Computed values

DFT (r2SCAN) predicts that Mn₃Sn in Pm-3n (remark: not the ground state) has a near-Fermi-level density of states (DOS, window half-width ≈ 0.2 eV) of 0.591 states/eV per atom, a degree of spin polarisation around E_F of -67.09 %, a shear modulus (VRH average) of 53.78 GPa, a Young's modulus (Voigt–Reuss–Hill average) of 134.4 GPa, a second-order elastic constant C11 of 190.4 GPa and a second-order elastic constant C12 of 39.27 GPa.
DFT (r2SCAN) gives Zr6FeCd5 in Immm (at 2 GPa) an atomic volume of 20.3 Å³/atom.